Task: estimate the r²SCAN+rVV10 result for a C atom (in C2H6Al; bonded to 3 H and Al; one of 2 alike) of the adsorbed product of the step O-H* + AlMe3 → O-AlMe2* + CH4 on α-quartz SiO2(10-10) bearing 7.6 vicinal Si-OH per nm² (coverage 0.76 × 10¹⁴ cm⁻²) (remark: the product may have lower forms).
Answer: shortest bond length C-H 1.09 Å, longest bond length C-H 1.10 Å, bond length C-Al 1.95 Å and height above the adsorbate-free surface's top heavy atom 2.1 Å